DFT results

Compound, Symmetry, System, Method, Theoretical band gap [eV]
Hf0.762Pt0.238Se2, P-3m1, random alloy, DFT-HSE06, 1.14